Calculated properties

SnSi3C4 (space group #8) / DFT-r2SCAN / Sn-site bond length averaged over the 2 nearest neighbours 2.308 angstrom